LiFeTi2O6 (R3) by r2SCAN+U → E_form -2.75 eV/atom
zirconium beryllium silicide ZrBeSi (P-6m2), non-spin-polarized by r2SCAN → E_form -0.78 eV/atom
cesium potassium phosphide CsK2P (Fm-3m) by r2SCAN+rVV10 → E_form -0.36 eV/atom
scheelite ScVO4 by r2SCAN → E_form -3.11 eV/atom
SnSbSF3 (P1) by r2SCAN → E_form -1.77 eV/atom
yttrium iridium boride Y4Ir4B7 (P1) by r2SCAN → E_form -0.74 eV/atom
milotaite (PdSbSe) by r2SCAN → E_form -0.44 eV/atom
Ba-Mg-Pb compound BaMg2Pb2 (P4/nmm) by r2SCAN+rVV10 → E_form -0.52 eV/atom
Y4AsSe3 (I4/mmm) by r2SCAN → E_form -2.00 eV/atom
barium copper hafnium selenide Ba2Cu2HfSe5 (C2/m) by r2SCAN+rVV10 → E_form -1.51 eV/atom
FeSe (P4/nmm) by r2SCAN → E_form -0.41 eV/atom [experiment: formation enthalpy = -69 kJ/mol (298 K)]
NaZr2CO2 (P-3m1) by PBEsol → E_form -2.12 eV/atom
Li3MnOF3 (Pmmn) by r2SCAN+U → E_form -2.81 eV/atom
lithium lead chloride LiPbCl3 (R3c) by r2SCAN → E_form -1.64 eV/atom
Hg3(SeO4)(TeO3)2 (P21) by r2SCAN+rVV10 → E_form -0.81 eV/atom
cesium sodium lithium chloride CsNaLiCl3 (Imm2) by r2SCAN → E_form -2.12 eV/atom
TlBiO2 (P2) by HSE06 → E_form -0.88 eV/atom
Na4Al3Si3O12Cl (P-43n) by r2SCAN+rVV10 → E_form -2.94 eV/atom [experiment: formation enthalpy = -3.0322 eV/atom (sodalite, 298.15 K)]
Bi2O2BrCl3 (Cm) by r2SCAN → E_form -1.06 eV/atom
K3NbSe4 (I-43m) by HSE06 → E_form -1.22 eV/atom
CsCl-type LaHg by r2SCAN → E_form -0.58 eV/atom
Sr-Ag-Bi compound SrAg4Bi2 (R-3m) by optB86b-vdW → E_form -0.21 eV/atom
Li-Mg-Ga compound LiMgGa (Pnma) by PBEsol → E_form -0.23 eV/atom
lithium aluminum silicide Li2Al3Si (P-4m2) by r2SCAN → E_form -0.01 eV/atom
cesium lithium tungsten oxide CsLiWO4 (P63), non-spin-polarized by r2SCAN → E_form -2.42 eV/atom
double perovskite Cs2AgAuCl6 (I4/mmm) by HSE06 → E_form -1.18 eV/atom
potassium gold oxide KAuO2 (Pmmm) by r2SCAN → E_form -0.87 eV/atom
magnesium bismuth iodide Mg2BiI (R-3m) by r2SCAN+rVV10 → E_form -0.60 eV/atom
CaCu5-type YNi5 by r2SCAN+rVV10 → E_form -0.28 eV/atom [experiment: formation enthalpy = -204 kJ/mol (298 K, aluminium solution calorimetry)]
Mg-Hg-Cd compound MgHgCd (P4mm) by PBEsol → E_form -0.16 eV/atom
BeSi2O5 (P2/c) by r2SCAN → E_form -2.99 eV/atom
barium palladium silicide BaPd2Si2 (P4/nmm) by r2SCAN → E_form -0.66 eV/atom